- monoclinic rubidium actinium yttrium sulfide (Rb2AcYS4) (P2/m, monoclinic): r²SCAN theoretical density 4.216 g/cm³, mean distance to the closest neighbouring atom 2.972 Å, cell length a 7.400 Å, lattice parameter b 4.262 Å, c 8.063 Å, angle between the a and c axes of the conventional cell 107.7 deg
- Lu2SnSe (R-3m): GGA-PBEsol theoretical density 9.319 g/cm³, mean distance to the closest neighbouring atom 2.881 Å, cell length a 4.062 Å, c 20.49 Å, mean bond length between the Lu site and its 6 nearest neighbours 2.901 Å
- Sc2GeS4 (R-3m): r2SCAN+D3(BJ) theoretical density 3.047 g/cm³, mean distance to the closest neighbouring atom 2.432 Å, cell length a 3.558 Å, c 43.36 Å, mean bond length between the S site and its 3 nearest neighbours 2.435 Å
- hexagonal W6GeSi2 (P-62m, hexagonal): GGA-PBEsol theoretical density 15.45 g/cm³, mean distance to the closest neighbouring atom 2.576 Å, cell length a 7.067 Å, c 3.062 Å, mean first-shell distance at the W site 2.714 Å
- cubic tantalum ruthenium phosphide (TaRuP) (F-43m, cubic): r²SCAN theoretical density 10.52 g/cm³, mean distance to the closest neighbouring atom 2.523 Å, cell length a 5.826 Å, mean bond length between the P site and its 4 nearest neighbours 2.523 Å
- ZnCd2O3 (Cmc21): r²SCAN theoretical density 6.422 g/cm³, mean distance to the closest neighbouring atom 2.040 Å, cell length a 10.55 Å, lattice parameter b 6.079 Å, c 5.457 Å, mean nearest-neighbour (NN) distance of zinc for a coordination number of 4 1.968 Å
- orthorhombic Be3HgS2Se2 (Pmm2, orthorhombic): r²SCAN theoretical density 5.102 g/cm³, mean distance to the closest neighbouring atom 2.221 Å, cell length a 3.646 Å, lattice parameter b 3.680 Å, c 10.91 Å, mean bond length between the Be site and its 4 nearest neighbours 2.196 Å
- rhombohedral gallium indium selenide (GaInSe2) (R3m, rhombohedral): r²SCAN theoretical density 5.696 g/cm³, mean distance to the closest neighbouring atom 2.803 Å, cell length a 3.987 Å